mTASK run on Ga2 Mg1 Se2 Te2 [C2] finished: calculated band gap = 2.76 eV
r2SCAN+rVV10 run on Hf3 O2 Zr1 [C2/m] finished: formation energy = -1.96 eV per atom